Relaxed structures from a DFT study of SiH2Cl2 adsorbed on bare anatase TiO2(001)

They can include metastable forms and reference structures, such as a clean host or a free molecule. Learned potentials proposed many of the starting structures, and made any amorphous part.

A slab (Cl2H2O72SiTi36), relaxed in r2SCAN+rVV10 with the first 54 atoms held:
113
Lattice="11.3252 0 0 0 11.3252 0 0 0 29" pbc="T T F"
O 3.769 2.027 5
O 7.544 2.027 5
O 11.319 2.027 5
O 3.769 5.802 5
O 7.544 5.802 5
O 11.319 5.802 5
O 3.769 9.577 5
O 7.544 9.577 5
O 11.319 9.577 5
Ti 3.769 3.681 5.552
Ti 7.544 3.681 5.552
Ti 11.319 3.681 5.552
Ti 3.769 7.456 5.552
Ti 7.544 7.456 5.552
Ti 11.319 7.456 5.552
Ti 3.769 11.231 5.552
Ti 7.544 11.231 5.552
Ti 11.319 11.231 5.552
O 1.882 0.134 5.915
O 5.657 0.134 5.915
O 9.432 0.134 5.915
O 1.882 3.909 5.915
O 5.657 3.909 5.915
O 9.432 3.909 5.915
O 1.882 7.684 5.915
O 5.657 7.684 5.915
O 9.432 7.684 5.915
O 3.769 3.637 7.476
O 7.544 3.637 7.476
O 11.319 3.637 7.476
O 3.769 7.412 7.476
O 7.544 7.412 7.476
O 11.319 7.412 7.476
O 3.769 11.187 7.476
O 7.544 11.187 7.476
O 11.319 11.187 7.476
Ti 1.881 3.761 7.87
Ti 5.657 3.761 7.87
Ti 9.432 3.761 7.87
Ti 1.881 7.536 7.87
Ti 5.657 7.536 7.87
Ti 9.432 7.536 7.87
Ti 1.881 11.311 7.87
Ti 5.657 11.311 7.87
Ti 9.432 11.311 7.87
O 1.881 1.839 8.29
O 5.657 1.839 8.29
O 9.432 1.839 8.29
O 1.881 5.614 8.29
O 5.657 5.614 8.29
O 9.432 5.614 8.29
O 1.881 9.389 8.29
O 5.657 9.389 8.29
O 9.432 9.389 8.29
O 9.394 3.732 9.846
O 1.9 3.72 9.854
O 5.651 3.722 9.863
O 1.913 7.499 9.854
O 5.647 7.516 9.853
O 9.425 7.506 9.852
O 1.81 11.28 9.869
O 5.671 11.275 9.866
O 9.487 11.279 9.876
Ti 1.915 5.63 10.241
Ti 9.383 5.636 10.24
Ti 1.836 1.855 10.289
Ti 5.672 1.875 10.301
Ti 9.423 1.868 10.286
Ti 5.649 5.655 10.262
Ti 1.855 9.41 10.279
Ti 5.665 9.426 10.297
Ti 9.499 9.417 10.283
O 3.772 5.518 10.648
O 11.318 5.55 10.595
O 7.522 5.571 10.633
O 3.75 1.74 10.7
O 7.537 1.773 10.697
O 11.306 1.911 10.701
O 0.003 9.229 10.683
O 3.764 9.339 10.683
O 7.591 9.31 10.699
O 9.421 2.05 12.218
O 1.879 5.717 12.191
O 9.428 5.725 12.179
O 5.634 5.837 12.208
O 1.838 9.502 12.234
O 5.668 9.501 12.244
O 1.832 1.962 12.283
O 5.658 1.976 12.274
O 9.539 9.53 12.313
Ti 11.31 5.627 12.466
Ti 3.754 1.75 12.598
Ti 3.771 5.552 12.584
Ti 7.52 5.623 12.578
Ti 3.758 9.321 12.601
Ti 7.58 9.328 12.59
Ti 7.544 1.765 12.673
Ti 11.296 2.265 12.688
Ti 0.024 9.053 12.732
O 7.556 0.057 13.033
O 3.755 0.081 13.12
O 3.773 3.897 13.122
O 7.478 3.991 13.094
O 11.311 7.363 13.13
O 3.734 7.657 13.131
O 11.31 3.966 13.237
O 7.587 7.669 13.16
O 11.042 1.22 14.156
Cl 0.428 9.738 14.884
H 9.204 10.796 14.913
Si 9.964 0.679 15.235
Cl 8.385 2.121 15.217
H 10.479 0.751 16.611

A slab (Cl2H2O72SiTi36), relaxed in r2SCAN+rVV10 with the first 54 atoms held:
113
Lattice="11.3252 0 0 0 11.3252 0 0 0 29" pbc="T T F"
O 3.769 2.027 5
O 7.544 2.027 5
O 11.319 2.027 5
O 3.769 5.802 5
O 7.544 5.802 5
O 11.319 5.802 5
O 3.769 9.577 5
O 7.544 9.577 5
O 11.319 9.577 5
Ti 3.769 3.681 5.552
Ti 7.544 3.681 5.552
Ti 11.319 3.681 5.552
Ti 3.769 7.456 5.552
Ti 7.544 7.456 5.552
Ti 11.319 7.456 5.552
Ti 3.769 11.231 5.552
Ti 7.544 11.231 5.552
Ti 11.319 11.231 5.552
O 1.882 0.134 5.915
O 5.657 0.134 5.915
O 9.432 0.134 5.915
O 1.882 3.909 5.915
O 5.657 3.909 5.915
O 9.432 3.909 5.915
O 1.882 7.684 5.915
O 5.657 7.684 5.915
O 9.432 7.684 5.915
O 3.769 3.637 7.476
O 7.544 3.637 7.476
O 11.319 3.637 7.476
O 3.769 7.412 7.476
O 7.544 7.412 7.476
O 11.319 7.412 7.476
O 3.769 11.187 7.476
O 7.544 11.187 7.476
O 11.319 11.187 7.476
Ti 1.881 3.761 7.87
Ti 5.657 3.761 7.87
Ti 9.432 3.761 7.87
Ti 1.881 7.536 7.87
Ti 5.657 7.536 7.87
Ti 9.432 7.536 7.87
Ti 1.881 11.311 7.87
Ti 5.657 11.311 7.87
Ti 9.432 11.311 7.87
O 1.881 1.839 8.29
O 5.657 1.839 8.29
O 9.432 1.839 8.29
O 1.881 5.614 8.29
O 5.657 5.614 8.29
O 9.432 5.614 8.29
O 1.881 9.389 8.29
O 5.657 9.389 8.29
O 9.432 9.389 8.29
O 1.908 3.727 9.849
O 5.657 3.723 9.857
O 9.405 3.727 9.85
O 1.888 7.504 9.858
O 5.652 7.507 9.859
O 9.423 7.504 9.857
O 1.847 11.281 9.866
O 5.659 11.274 9.861
O 9.465 11.281 9.866
Ti 1.914 5.64 10.25
Ti 9.395 5.639 10.25
Ti 1.871 1.863 10.273
Ti 5.661 1.873 10.281
Ti 9.446 1.862 10.274
Ti 5.656 5.653 10.267
Ti 1.841 9.419 10.291
Ti 5.654 9.427 10.293
Ti 9.466 9.418 10.291
O 11.318 5.553 10.604
O 3.769 1.743 10.674
O 7.55 1.747 10.678
O 11.321 1.881 10.663
O 3.779 5.527 10.657
O 7.53 5.53 10.655
O 3.753 9.318 10.69
O 7.553 9.313 10.689
O 11.317 9.316 10.685
O 1.874 2.016 12.238
O 5.66 1.992 12.243
O 9.446 2.003 12.244
O 1.887 5.72 12.2
O 9.423 5.73 12.197
O 5.654 5.774 12.226
O 5.652 9.525 12.25
O 1.843 9.505 12.268
O 9.463 9.498 12.264
Ti 11.316 5.625 12.475
Ti 3.772 1.773 12.593
Ti 7.55 1.76 12.599
Ti 11.324 2.119 12.627
Ti 3.776 5.545 12.592
Ti 7.534 5.549 12.594
Ti 3.754 9.306 12.6
Ti 7.553 9.305 12.6
Ti 11.314 9.203 12.722
O 11.321 7.468 12.989
O 3.745 0.115 13.132
O 7.552 0.093 13.1
O 3.778 3.892 13.142
O 7.537 3.899 13.14
O 11.307 3.904 13.089
O 3.754 7.64 13.129
O 7.55 7.639 13.134
O 11.318 0.174 13.238
H 0.181 2.038 14.543
Si 0.049 0.485 14.842
Cl 11.286 9.418 15.122
H 1.262 0.434 15.672
Cl 9.609 0.74 15.881

A slab (Cl2H2O72SiTi36), relaxed in r2SCAN+rVV10 with the first 54 atoms held:
113
Lattice="11.3252 0 0 0 11.3252 0 0 0 29" pbc="T T F"
O 3.769 2.027 5
O 7.544 2.027 5
O 11.319 2.027 5
O 3.769 5.802 5
O 7.544 5.802 5
O 11.319 5.802 5
O 3.769 9.577 5
O 7.544 9.577 5
O 11.319 9.577 5
Ti 3.769 3.681 5.552
Ti 7.544 3.681 5.552
Ti 11.319 3.681 5.552
Ti 3.769 7.456 5.552
Ti 7.544 7.456 5.552
Ti 11.319 7.456 5.552
Ti 3.769 11.231 5.552
Ti 7.544 11.231 5.552
Ti 11.319 11.231 5.552
O 1.882 0.134 5.915
O 5.657 0.134 5.915
O 9.432 0.134 5.915
O 1.882 3.909 5.915
O 5.657 3.909 5.915
O 9.432 3.909 5.915
O 1.882 7.684 5.915
O 5.657 7.684 5.915
O 9.432 7.684 5.915
O 3.769 3.637 7.476
O 7.544 3.637 7.476
O 11.319 3.637 7.476
O 3.769 7.412 7.476
O 7.544 7.412 7.476
O 11.319 7.412 7.476
O 3.769 11.187 7.476
O 7.544 11.187 7.476
O 11.319 11.187 7.476
Ti 1.881 3.761 7.87
Ti 5.657 3.761 7.87
Ti 9.432 3.761 7.87
Ti 1.881 7.536 7.87
Ti 5.657 7.536 7.87
Ti 9.432 7.536 7.87
Ti 1.881 11.311 7.87
Ti 5.657 11.311 7.87
Ti 9.432 11.311 7.87
O 1.881 1.839 8.29
O 5.657 1.839 8.29
O 9.432 1.839 8.29
O 1.881 5.614 8.29
O 5.657 5.614 8.29
O 9.432 5.614 8.29
O 1.881 9.389 8.29
O 5.657 9.389 8.29
O 9.432 9.389 8.29
O 5.695 3.732 9.846
O 1.865 3.72 9.854
O 9.438 3.722 9.863
O 1.85 7.499 9.854
O 5.665 7.506 9.852
O 9.443 7.516 9.853
O 1.954 11.28 9.869
O 5.601 11.279 9.876
O 9.419 11.275 9.866
Ti 1.849 5.63 10.241
Ti 5.706 5.636 10.24
Ti 1.929 1.855 10.289
Ti 5.666 1.868 10.286
Ti 9.418 1.876 10.301
Ti 9.441 5.656 10.262
Ti 1.909 9.41 10.278
Ti 5.59 9.417 10.283
Ti 9.424 9.426 10.297
O 11.317 5.518 10.648
O 3.771 5.55 10.595
O 7.567 5.571 10.633
O 0.014 1.741 10.701
O 7.553 1.772 10.697
O 3.784 1.911 10.702
O 3.761 9.228 10.681
O 0 9.339 10.683
O 7.497 9.311 10.699
O 5.669 2.05 12.219
O 1.885 5.717 12.19
O 5.661 5.726 12.178
O 9.455 5.838 12.208
O 1.926 9.502 12.233
O 9.421 9.502 12.244
O 1.933 1.96 12.284
O 9.431 1.977 12.275
O 5.549 9.532 12.312
Ti 3.779 5.628 12.465
Ti 0.01 1.75 12.598
Ti 7.569 5.625 12.578
Ti 11.319 5.552 12.584
Ti 0.006 9.321 12.601
Ti 7.509 9.329 12.591
Ti 7.546 1.765 12.673
Ti 3.794 2.265 12.69
Ti 3.739 9.053 12.731
O 7.533 0.057 13.034
O 0.009 0.08 13.12
O 11.316 3.898 13.122
O 7.611 3.993 13.093
O 3.778 7.363 13.13
O 0.031 7.657 13.131
O 3.779 3.966 13.237
O 7.502 7.671 13.161
O 4.05 1.227 14.161
Cl 3.333 9.739 14.881
H 5.882 10.801 14.921
Si 5.13 0.689 15.241
Cl 6.714 2.124 15.222
H 4.615 0.764 16.616

A slab (Cl2H2O72SiTi36), relaxed in r2SCAN+rVV10 with the first 54 atoms held:
113
Lattice="11.3252 0 0 0 11.3252 0 0 0 29" pbc="T T F"
O 3.769 2.027 5
O 7.544 2.027 5
O 11.319 2.027 5
O 3.769 5.802 5
O 7.544 5.802 5
O 11.319 5.802 5
O 3.769 9.577 5
O 7.544 9.577 5
O 11.319 9.577 5
Ti 3.769 3.681 5.552
Ti 7.544 3.681 5.552
Ti 11.319 3.681 5.552
Ti 3.769 7.456 5.552
Ti 7.544 7.456 5.552
Ti 11.319 7.456 5.552
Ti 3.769 11.231 5.552
Ti 7.544 11.231 5.552
Ti 11.319 11.231 5.552
O 1.882 0.134 5.915
O 5.657 0.134 5.915
O 9.432 0.134 5.915
O 1.882 3.909 5.915
O 5.657 3.909 5.915
O 9.432 3.909 5.915
O 1.882 7.684 5.915
O 5.657 7.684 5.915
O 9.432 7.684 5.915
O 3.769 3.637 7.476
O 7.544 3.637 7.476
O 11.319 3.637 7.476
O 3.769 7.412 7.476
O 7.544 7.412 7.476
O 11.319 7.412 7.476
O 3.769 11.187 7.476
O 7.544 11.187 7.476
O 11.319 11.187 7.476
Ti 1.881 3.761 7.87
Ti 5.657 3.761 7.87
Ti 9.432 3.761 7.87
Ti 1.881 7.536 7.87
Ti 5.657 7.536 7.87
Ti 9.432 7.536 7.87
Ti 1.881 11.311 7.87
Ti 5.657 11.311 7.87
Ti 9.432 11.311 7.87
O 1.881 1.839 8.29
O 5.657 1.839 8.29
O 9.432 1.839 8.29
O 1.881 5.614 8.29
O 5.657 5.614 8.29
O 9.432 5.614 8.29
O 1.881 9.389 8.29
O 5.657 9.389 8.29
O 9.432 9.389 8.29
O 5.587 7.502 9.847
O 1.861 3.719 9.851
O 5.68 3.727 9.857
O 9.435 3.735 9.853
O 1.88 7.507 9.866
O 9.469 7.511 9.85
O 1.893 11.279 9.867
O 5.72 11.281 9.875
O 9.358 11.279 9.871
Ti 5.614 5.63 10.236
Ti 9.464 5.641 10.238
Ti 5.717 1.848 10.286
Ti 1.893 1.874 10.293
Ti 9.408 1.86 10.278
Ti 1.868 5.649 10.261
Ti 1.893 9.431 10.306
Ti 5.648 9.401 10.286
Ti 9.376 9.415 10.289
O 3.749 5.48 10.634
O 7.539 5.664 10.591
O 11.313 1.744 10.675
O 3.812 1.797 10.683
O 7.557 1.928 10.704
O 11.322 5.53 10.651
O 7.528 9.249 10.685
O 3.76 9.347 10.7
O 11.293 9.339 10.704
O 1.882 2 12.235
O 9.414 1.996 12.234
O 1.87 5.706 12.219
O 5.646 5.732 12.18
O 9.426 5.745 12.187
O 5.658 9.392 12.229
O 5.755 1.912 12.32
O 1.88 9.483 12.276
O 9.36 9.498 12.282
Ti 7.537 5.744 12.465
Ti 3.796 1.774 12.591
Ti 11.319 1.76 12.591
Ti 3.755 5.495 12.56
Ti 11.317 5.541 12.59
Ti 11.298 9.303 12.6
Ti 7.579 2.329 12.719
Ti 7.524 9.1 12.71
Ti 3.768 9.216 12.671
O 3.758 0.113 13.047
O 3.72 7.506 13.024
O 11.305 0.093 13.105
O 11.293 3.89 13.138
O 7.529 4.03 13.133
O 11.293 7.628 13.124
O 3.798 3.848 13.151
O 7.539 7.411 13.252
O 7.25 10.1 14.215
Cl 8.008 1.608 14.838
H 5.449 0.583 14.906
Cl 4.534 9.288 15.249
Si 6.159 10.679 15.255
H 6.644 10.618 16.643
